Q: What does r2SCAN give for a Si-for-Al substitution (Si$_{\mathrm{Al}}$) (site 1 of 2) in Al1 N2 Sc1 [Cm] (1 out of 9)?
A: The energy of substitution is 1.2 eV.